Ti3FeN in Cmcm by r2SCAN => lattice constant a 2.988 Å, lattice parameter b 10.39 Å, lattice parameter c 8.077 Å
ZnHfN2 in R-3m, (11-20) surface, 9.9 Å film by r2SCAN => surface formation energy 1.37 J/m2
Cs2CoSe2F in P-3m1, No. 164 by HSE06 (remark: doubtful) => hole effective mass mh* harmonically averaged over directions 1.259 m₀
Tl2MnSnBr6 in R-3 by PET-OMat-S (machine-learned potential) => volume 34.3 Å³ per atom
RhBi4 in P4/nbm, No. 125, (110) surface plane, 6.6 Å thin film by PBEsol => D(E) averaged from about 0.2 eV below to about 0.2 eV above EF 0.443 states/eV per atom
Sn5Te7 in P-3m1, Bi substituting for Sn (site 2 of 3), 1 in 15 by r2SCAN+rVV10 => substitution energy 0.06 eV
CsCu2Cl2I in P2_1/m, No. 11, (100) surface plane, 7.1 Å thin film by PBEsol => electron affinity (EA) 2.24 eV
Au3AgSn3 in R-3, No. 148, Cd substituting for Ag, 1-in-4 replacement by r2SCAN+D3(BJ) => D(E) averaged from about 0.4 eV below to about 0.4 eV above EF 0.340 states/eV per atom
stannite Cu2ZnSiTe4 in I-42m by r2SCAN+D3(BJ) => theoretical largest eigenvalue gap in the neighborhood of the Fermi level 0.530 eV, theoretical highest occupied to lowest unoccupied eigenvalue gap 0.530 eV; vs expt.: band gap = 1.47 eV (tetragonal)
Ru4Rh3 in P6_3/m, No. 176, neutral Ru monovacancy (next to 5 Rh and 7 Ru), ruthenium-rich, 28 atoms/cell by PBEsol => formation enthalpy 2.40 eV
Ba3In2AsP3 in Cm, No. 8 by SevenNet-0 (machine-learned potential) => bulk modulus B 25 GPa
PbCaTe2 in P4/mmm, No. 123 by PBEsol => volume 32.4 Å³ per atom